First-principles data

Ba4CaMg3 (Pmmm) by DFT (r2SCAN) => maximum ρλ over the transport axes 63.9 ×10⁻¹⁶ Ω m²
CsCrP2S7 (C2), at 600 K by DFT (r2SCAN) => cubic anharmonicity of the forces at classical thermal amplitudes as a percentage of the harmonic term 24, four-phonon scattering as a percentage of all scattering of heat-carrying phonons 32, coherences' conductivity κ_C as a percentage of total lattice thermal conductivity 43
Ca4RhAu (C2/c), 197Au nuclear gamma resonance (NGR) spectrum by DFT (r2SCAN) => electric quadrupole splitting at the gold nucleus 1.12 mm/s, electric field gradient V_zz at Au 10.4 ×10²¹ V/m², EFG asymmetry (Au) 0.35
WMo3Te2Se6 (P3m1) by r2SCAN + SOC (remark: The undoped crystal's own electrons and holes change the coefficient by 10 μV/K or more up to 10¹⁸ per cm³ at 600 K and up to 10²⁰ at 900 K, and the second set's often at heavier doping and lower temperature too. Those values, of which some even have their sign reversed, hang on the gap, and on giving electrons and holes the same relaxation time. r2SCAN usually makes a gap too narrow. HSE06 gives these bands a gap of 0.83 eV) => relaxation-time-normalized electrical conductivity of the undoped crystal parallel to the c axis at 300 K 1.7e-07 ×10¹⁸ per Ω m s, relaxation-time-normalized electrical conductivity of the undoped crystal parallel to the c axis at 600 K 0.0011 ×10¹⁸ per Ω m s
Sc2Fe3Pt (P63/mmc) by r2SCAN + SOC => orbital magnetic moment of scandium with spins along c -0.041 Bohr magnetons, orbital magnetic moment of iron with spins along c 0.061 Bohr magnetons, orbital magnetic moment of platinum with spins along c 0.085 Bohr magnetons, μ_orb of Sc (spins ∥ a) -0.013 Bohr magnetons, μ_orb of Fe (spins ∥ a) 0.074 Bohr magnetons, μ_orb of Pt (spins ∥ a) 0.076 Bohr magnetons
Y3IrCu3 (C2/m), 193Ir nuclear gamma resonance (NGR) spectrum by DFT (r2SCAN) => electric quadrupole splitting at the iridium nucleus -3.15 mm/s, electric field gradient V_zz at Ir -19.4 ×10²¹ V/m², EFG asymmetry (Ir) 0.58
Na2CeYF8 (I-4m2) by r2SCAN+U shifted to the HSE06 gap => threshold energy for direct absorption of 1 per micrometer 6.43 eV, calculated onset–gap separation (E_onset − E_gap) 1.70 eV, threshold energy for direct absorption of 10 per micrometer 10.35 eV, direct absorption coefficient at 589 nm 0.00 per μm, limiting efficiency of a 0.5-micrometre-thick solar cell based on the direct absorption spectrum 0.0 %
tetragonal scheelite bismuth vanadate (I41/a), on the r2SCAN structure by G0W0@PBE => calculated energy gap 3.3 eV
RbHfF5 (Cmce), substitutional scandium on the hafnium site (Sc(Hf)), in the growth that favours it most by r2SCAN with HSE06 band edges => formation energy with the Fermi level at midgap -0.92 eV
MoO3/HfSe3 vdW heterojunction by r2SCAN+rVV10 (remark: unreliable, as it has next to no gap) => interlayer distance d 2.953 angstrom
Bi6MgO8(SO4)2 (C2), substitutional tin on the bismuth site (Sn(Bi)), site 4c at 0.15 0.51 0.65, in the growth that favours it most by r2SCAN with HSE06 band edges => charge-state +1 formation energy (E_F at the VB maximum) 0.46 eV
La8IrSn2 (C2/m) by DFT (r2SCAN) => electric field gradient V_zz at Ir 25.1 ×10²¹ V/m², EFG asymmetry (Ir) 0.55, magnitude of e²qQ/h at the Ir site 496 MHz, frequency of the uppermost Ir NQR line 260 MHz
BiZn2IrO8 (Cmmm) by DFT (r2SCAN) => electric field gradient V_zz at Ir -14.6 ×10²¹ V/m², EFG asymmetry (Ir) 0.94, magnitude of e²qQ/h at the Ir site 289 MHz, frequency of the uppermost Ir NQR line 164 MHz
P4/nmm PrSF(001) on Fd-3m C(100) by r2SCAN+rVV10 with HSE06 band edges (remark: 4f levels left out) => valence-band offset (PrSF minus C) -1.45 eV, conduction-band offset (PrSF minus C) -4.68 eV
Rb6ReP4 (P63mc) by r2SCAN+rVV10 => plasma energy 0.35 eV, Fermi velocity v_F (rms) 1.21 ×10⁵ m/s, figure of merit ρ_0λ 523 ×10⁻¹⁶ Ω m², ω_p,min 0.34 eV, ω_p,max 0.35 eV, resistivity–mean free path product along the best axis 487 ×10⁻¹⁶ Ω m²
ScAuAl4Ge2 (R-3m) by DFT (r2SCAN) => magnitude of e²qQ/h at the Au site 116 MHz, frequency of the uppermost Au NQR line 57.8 MHz
La3Au2In9 (Immm) by DFT (r2SCAN) => electric field gradient V_zz at Au 1.56 ×10²¹ V/m², EFG asymmetry (Au) 0.92, magnitude of e²qQ/h at the Au site 20.7 MHz, frequency of the uppermost Au NQR line 11.7 MHz
MnIr3Al4 (Pmmm) by DFT (r2SCAN) => ħω of the lowest plasmon 21.40 eV, width of the hyperbolic frequency range 0.00 eV
manganese tetrafluoride (I41md) by r2SCAN + SOC => μ_orb of Mn (spins ∥ a) -0.015 Bohr magnetons
CaIrGa (Imma), 193Ir Mössbauer spectrum by DFT (r2SCAN) => electric quadrupole splitting at the iridium nucleus -4.27 mm/s, electric field gradient V_zz at Ir -26.4 ×10²¹ V/m², EFG asymmetry (Ir) 0.54
γ-CuBr (F-43m), on the r2SCAN structure by G0W0@HSE06 => calculated min. direct gap 3.11 eV; vs lab value: band gap 3.08 eV (direct)
ordered ZrTe0.5S1.5 (C2/m) by r2SCAN + SOC (remark: The undoped crystal's own electrons and holes change the coefficient by 10 μV/K or more up to 10¹⁹ per cm³ at 300 K, up to 10²⁰ at 600 K and up to 10²⁰ at 900 K, and the second set's often at heavier doping and lower temperature too. Those values hang on the gap, and on giving electrons and holes the same relaxation time. r2SCAN usually makes a gap too narrow. HSE06 gives these bands a gap of 0.39 eV) => undoped Seebeck coefficient along the second-best conducting direction at 300 K -1 uV/K
WN2 (Fd-3m), Ta on W's site, in equilibrium with the phases into which the crystal would decompose by r2SCAN with HSE06 band edges => formation energy with the Fermi level at midgap 1.67 eV
CoSi2/CdZnTe2 (001) Schottky contact by r2SCAN with HSE06 band edges (remark: this method failed a lab check: a barrier's change between two contacts on one III–V crystal; this method failed a lab check: a barrier's change between two nitrides or other such compounds on Si or Ge) => E_c − E_F at the interface 1.09 eV, E_F − E_v at the interface 0.39 eV